Computed values

PBE+U run on Li2MnSi2O6 [C2/c] finished: magnetic moment per atom = 0.46 μB/atom
SCAN run on LiNbO3-type InFeO3 [R3c, No. 161] (remark: not the ground state) finished: magnetic moment per atom = 1.00 μB/atom
LDA run on Nd2CuO4 [I4/mmm, No. 139], -1.5% strain applied along the [001] axis finished: magnetic moment per atom = 0.79 μB/atom
PBE run on CoAl3 [R-3m] finished: magnetic moment per atom = 0.13 μB/atom